Computed values

adlayer of atomic N on Mo/N-terminated β-Mo2N(001), surface cell area 1.08 nm²; rev-vdW-DF2 (remark: not checked against measurements; the surface itself rearranges); average formation energy per adsorbate with respect to N2 gas, 9.3 adsorbates/nm²: -0.98 eV
OH-terminated amorphous HfO2 (6.7 OH nm⁻²), reaction [C4H10N]* + HfCp(NMe2)3 → NMe2* + [C4H10N]Hf(C5H5)(NMe2)2 (HfCp(NMe2)3 = (cyclopentadienyl)tris(dimethylamido)hafnium) at a full inhibitor layer of butylamine (bound by BuNH2 + OH* → C4H10N* + H2O; 4.2 per nm²), less one molecule per cell,, lateral cell area 1.19 nm², under 10 Pa of gas; transition-state theory on r²SCAN+rVV10 (remark: not checked against measurements; from a constrained structure, not a true saddle; in the adsorbed product the ligand only bridges to the surface; one patch of a glass that a learned potential made; the constraint may raise the top; with estimated vibrations); log10 of the rate constant of the reverse reaction in s⁻¹ at 250 °C: 9.1
LuRh [Pm-3m]; PBEsol + Boltzmann transport with electron-phonon scattering (remark: the same calculation in r2SCAN missed its lab check on Hall coefficients for a constant mean free path; may not be converged); weak-field ordinary Hall coefficient at 295 K: 1.07 ×10⁻¹⁰ m³/C; Hall mobility limited by electron-phonon scattering at T = 295 K: 28 cm²/Vs
first transition state in the aqueous cleavage of the Si-N bond of Si(NH2)-NH at a corner of the cage Si4(NH)6, whose other corners bear H (a cluster model of silicon nitride) by water, 3 further explicit waters, in pure water, associative path; at this point: Si-O forms and H transfer; B3LYP-D4/C-PCM; length of the Si–N bond to the leaving group: 1.868 Å; imaginary-mode frequency ν_i (magnitude): 140 cm-1; length of the partially formed Si-O bond: 2.575 Å; bond angle between the attacking and departing groups: 73 °
gaseous SiClI3, name: chlorotriiodosilane; binary-encounter-Bethe (BEB) theory on Hartree-Fock orbitals with an ωB97M-V threshold (remark: not checked against measurements); electron-impact TICS at 70 eV: 20.2 Å²; electron-impact TICS at 100 eV: 18.6 Å²; electron-impact TICS at 200 eV: 13.7 Å²; electron-impact TICS at 500 eV: 7.52 Å²; electron-impact TICS at 1000 eV: 4.44 Å²
surface reaction CH3C(CH)CHC(CH3)CH2O_ads → CH3C(C)CHC(CH3)CH2O_ads + H_ads on single-crystal Ru(10-11); RPBE//rev-vdW-DF2 (remark: not checked against measurements); ΔE_rxn (species adsorbed separately): -0.45 eV
pristine NiAl(110), C atom (bonded to 2 H, N and C) of intact adsorbed HNEtMe, surface concentration Γ = 1.08 nm⁻²; PBEsol ΔSCF on r²SCAN+rVV10 geometries (remark: its lab check passed, but had no case like this; the hole is probably overscreened in this small cell); E_B(C 1s) (E_F = 0, calibrated to one experimental line): 286.04 eV
reaction ZrCl* → Zr* + Cl* on Si-terminated ZrSi2(021) (axes c < a < b); harmonic transition-state theory on RPBE//rev-vdW-DF2; log10 of the forward rate coefficient in s⁻¹ at 200 °C: -5.3; log10 of the forward rate coefficient in s⁻¹ at 300 °C: -2.2; log10 of the forward rate coefficient in s⁻¹ at 400 °C: -0.1; log10(k_rev/s⁻¹) at 300 °C, per site at unit coverages: 6.3
reduced-density amorphous InGaZnO4 (ρ = 5.53 g cm⁻³), O atom (bonded to 3 In; to 3 In and 1 Zn without the defect; 2.61 Å from the defect) at an O vacancy (charge +2; the missing O was bonded to 2 In and 1 Ga; nearest metals In at 2.5 Å, Ga at 3.0 Å, In at 3.0 Å, Zn at 3.1 Å and In at 3.3 Å); r2SCAN meta-GGA (remark: such values missed their lab check; a learned potential made the glass); ¹⁷O quadrupole coupling constant (C_Q): 6.52 MHz; electric-field-gradient (EFG) asymmetry η: 0.30
β-Si3N4(0001) with 6.0 OH and 6.0 NH per nm², H2O adsorbed on a full inhibitor layer of bis(dimethylamino)dimethylsilane (bound by SiMe2(NMe2)2 + H* → SiC4H12N* + C2H7N; 2.0 per nm²), 1.50 nm² cell, gas at 10 Pa; transition-state theory on rev-vdW-DF2//r²SCAN+rVV10 (remark: r2SCAN+rVV10 missed its lab check on layers' densities and losses; the slab has a lower form); log10 of the equilibrium fractional coverage by the intact molecule at 250 °C, ignoring reactions: -9.6
Ir(hfac)(CO)2 adsorbed on Ir(211), hfac: hexafluoroacetylacetonate; rev-vdW-DF2 (remark: this method missed its lab check; some starts fell apart, so it may be short-lived); surface binding energy of the adsorbate, E_b (negative if bound): -4.20 eV; formation energy E_f with respect to solid iridium and gaseous CH4, H2O, HF and H2: 9.96 eV
gas-phase dissociative electron attachment e⁻ + CF3C≡CH → CF3⁻ + C2H, parent molecule: 3,3,3-trifluoropropyne; r²SCAN-D4//ωB97X-D3(BJ) (remark: not checked against measurements); thermochemical threshold E_th(0 K): 3.59 eV
Pd2Si [P-62m], free-standing 0.9 nm thick (0001) film, 5-atomic-layer slab, Pd/Si termination on both sides, each cut 1.75 Å above the adjacent Pd/Si layer; r2SCAN meta-GGA; density of states at the Fermi level: 0.166 states/(eV atom)
bare Cu(100) slab, reaction HfCl4 → HfCl3* + Cl* at a full inhibitor layer of (dimethylamino)trimethylsilane (bound by SiMe3(NMe2) → SiC5H14N* + ½ H2; 2.0 per nm²), less one molecule per cell,, lateral cell area 1.01 nm², under 10 Pa of gas; transition-state theory on optB88-vdW//r²SCAN+rVV10 (remark: not checked against measurements; with estimated vibrations); activation energy of the reaction from the adsorbed state, from the local Arrhenius slope at 250 °C: 0.33 eV; log10[k(250 °C)/s⁻¹] for the adsorbed precursor state reacting: 9.9; log10 of the rate constant of the reverse reaction in s⁻¹ at 250 °C: 12.1; log10 of the forward rate per site in s⁻¹ at 250 °C, ignoring the reverse reaction: 4.1
non-crystalline In-Ga oxide of metal composition In:Ga = 1:1, O atom (bonded to 3 Ga; 3.58 Å from the defect) at interstitial H (charge +1; as a hydroxyl; nearest metals In at 2.7 Å, In at 2.7 Å, Ga at 2.8 Å, In at 2.8 Å and In at 2.9 Å); LAK on r²SCAN geometries (remark: such values missed their lab check; a learned potential made the glass; includes a lasting rearrangement of the glass); ¹⁷O quadrupole coupling constant (C_Q): 5.62 MHz
HfSiO4 [I41/amd], Si vacancy, 0 charge state, S = 1, near-C1 symmetry; HSE06 hybrid DFT (remark: a lower, rearranged state exists; the state is in doubt); total spin population on the Hf atoms: 0.01 electrons; total spin population on the O atoms: 1.99 electrons; total spin population on the Si atoms: 0.00 electrons
hydroxylated m-ZrO2(-111) slab carrying 4.5 bridging OH per nm², reaction [C5H7O2]* + MoO2Cl2 → Cl* + [C5H7O2]MoO2Cl* at a full inhibitor layer of acetylacetone (enol) (bound by Hacac + OH* → C5H7O2* + H2O; 3.0 per nm²), lateral cell area 1.33 nm², under 10 Pa of gas; transition-state theory on rev-vdW-DF2//r²SCAN+rVV10 (remark: not checked against measurements; an unconfirmed saddle; with estimated vibrations); log10[k(400 °C)/s⁻¹] for the adsorbed precursor state reacting: 6.0
thermal ALD of TiAl on Al-terminated γ-TiAl(110) from Ti(N(CH3)2)2Cl2, then AlI3, then H2, doses: 10 Pa for 2 s then 100 Pa for 10 s then 100 Pa for 10 s, with 5 s purges; a mean-field microkinetic model on rev-vdW-DF2 (worse than guessing on published processes) (remark: this model missed its lab check; growth from the precursor alone may be false; the model has no sink for the precursor's carbon, so any that stays limits growth; saturation is unsure, as dense layers rebuild the surface; no growth of TiAl, with solid TiC favoured; that may be false, as this functional puts deposition too far uphill; not yet steady); net Al loading per cycle at T = 100 °C: 0.0076 atoms/nm²; net Ti loading per cycle at T = 100 °C: -0.0059 atoms/nm²; net Al loading per cycle at T = 200 °C: 0.00 atoms/nm²; net Ti loading per cycle at T = 200 °C: 0.00 atoms/nm²
H-terminated Si0.5Ge0.5(100)-(2×1) (one H per dimer atom), O atom (in C3H7O2; bonded to H and C) of reacted EtCOOH (turned into C3H7O2 (with H from the slab, on Si)), surface concentration Γ = 0.82 nm⁻²; HSE06 ΔSCF on r²SCAN+rVV10 geometries (remark: one random arrangement of the alloy; other products may be lower); O 1s binding energy (referenced to the vacuum level of the adsorbate-free surface, calibrated to one measured line): 537.57 eV
Si(111) with a full layer of H, one on each top Si atom, etch step (*Si)SiBr3 + Br(g) → *Si• + SiBr4(g) (Br• breaking the last Si-Si back bond), 1.15 nm² surface cell; r²SCAN+rVV10 (remark: not checked against measurements; its electronic state is in doubt); product desorption energy: 0.36 eV
the gas-phase dissociative electron attachment e⁻ + CF3CH=CHCF3 → CF3CHCCF3⁻ + H, parent molecule: (E)-1,1,1,4,4,4-hexafluoro-2-butene; PBE0-D3(BJ)//ωB97X-D3(BJ) (remark: not checked against measurements); thermochemical threshold E_th(0 K): 2.15 eV
Li-atom loss from Li(O2CH)⁻ to give O2CH⁻ in the gas phase; ωB97M-V//ωB97X-D3(BJ) (remark: not checked against measurements; more diffuse functions might bind the anion more); E_diss at 0 K: 1.93 eV
amorphous MoO3 surface bearing 4.1 OH groups per square nanometer, a model of the native oxide on Mo metal, reaction O-H* + MoO2Cl2 → O-MoOCl2(OH)*, 1.46 nm² supercell; ωB97M-V//r²SCAN+rVV10 (remark: r2SCAN+rVV10 missed its lab check on barriers; an approximate top, which may be no true saddle; one patch of a glass that a learned potential made); activation barrier relative to the adsorbed state: 0.74 eV; ΔE‡ relative to the separated reactants: 0.06 eV
alpha-quartz SiO2 [P3221], Si-site As complexed with the O vacancy, charge 0, spin 1/2, about C1 symmetry, nucleus: O with 2 Si at 1.62 to 1.63 Å, 1.63 Å from the atom with the most spin; HSE06 hybrid DFT; ¹⁷O A_iso: -71.4 MHz; A_dip(¹⁷O) (A∥ = A_iso + 2A_dip): -5.76 MHz; C_Q(¹⁷O): -5.54 MHz; EFG asymmetry (V_xx − V_yy)/V_zz: 0.11; Voronoi spin population of the atom: 0.040 electrons; s contribution to the site's PAW-sphere spin magnetisation: 0.008 electrons